When Mo substituting for Cu in stannite Cu2HgSiTe4 (I-42m) (1 in 8) is calculated with DFT (r2SCAN) (remark: doubtful), the substitution energy is 2.87 eV.

When Re substituting for Si in Co2FeSi (Fm-3m) (1 in 8) is calculated with SevenNet-0 (machine-learned potential), the substitution energy is 1.68 eV.

When calcium substituting for ytterbium (Ca_Yb) (9-fold site) in orthorhombic Ag₃Yb₅ (Fmmm) (1 in 20) is calculated with hybrid DFT (HSE06) (remark: doubtful: it includes the strain energy of another functional's geometry), the substitution energy is -0.14 eV.

When iodine substituting for sulfur (I_S) (site 2 of 6) in trigonal NbS₆Te₂W₃ (P3m1) (1 in 18) is calculated with r2SCAN+D3(BJ), the substitution energy is 1.36 eV.

We ran r2SCAN+rVV10 on copper substituting for silver (Cu_Ag) in rhombohedral Ag₂Al₇La₃ (R3̄m) (1 in 8) and found that its substitution energy is 0.00 eV.

When scandium substituting for titanium (Sc_Ti) in perovskite AlCTi₃ (1 in 24) is calculated with r2SCAN+D3(BJ), the substitution energy is 0.22 eV.

When sodium substituting for strontium (Na_Sr) in tetragonal Ga₁₀PdSr₂ (I4/mmm) (1 in 4) is calculated with DFT (PBEsol) (remark: doubtful: it relaxed to a cell whose proportions differ from the given one's by over 8%), the substitution energy is 1.69 eV.

We ran DFT (PBEsol) on Mg substituting for Sb in BaCuSbSe3 (P-1) (1 in 6) and found that its substitution energy is -2.13 eV.

When zirconium substituting for hafnium (Zr_Hf) in tetragonal C₅HfNbTi₃ (I4mm) (1 in 5) is calculated with DFT (PBEsol), the substitution energy is 0.28 eV.

We ran DFT (r2SCAN) on Si substituting for As in Ga6P4AsSb (Pm) (1 in 4) and found that its substitution energy is 1.26 eV.

When Cu substituting for Hf in cubic Hf3N4 (I-43d) (1 in 12) is calculated with rev-vdW-DF2 (remark: doubtful: it includes the strain energy of another functional's geometry), the substitution energy is 7.70 eV.

When nickel substituting for silver (Ni_Ag) (next to 4 Ag and 8 Au) in tetragonal Ag₃Au₂ (I4/mmm) (1 in 15) is calculated with DFT (r2SCAN), the substitution energy is 0.78 eV.

We ran DFT (LDA) on nitrogen substituting for carbon (N_C) in cubic CHf₂Ru₆ (Fm3̄m) (1 in 4) (remark: doubtful: it includes the strain energy of another functional's geometry) and found that its substitution energy is -1.19 eV.

We ran DFT (PBEsol) on Li substituting for Pd (site 2 of 4) in MgHf2Pd9 (P4/mmm) (1 in 18) and found that its substitution energy is 0.56 eV.

We ran DFT (r2SCAN) on rubidium substituting for barium (Rb_Ba) (6-fold site) in monoclinic As₄Ba₃Mg₂ (C2/m) (1 in 12) and found that its substitution energy is 1.91 eV.

We ran DFT (r2SCAN) on indium substituting for aluminum (In_Al) (next to 6 Al and 6 Cu) in rhombohedral Al₂Cu₂Ni (R3m) (1 in 14) and found that its substitution energy is 1.22 eV.